Mo3Al8 (C2/m): calculated and measured properties

Density: calculated: DFT-PBE 5.01 g/cm³; DFT (r2SCAN) 5.1 g/cm³ | expt.: 5.049 g/cm³ (monoclinic, phase stable above 1403 K, X-ray)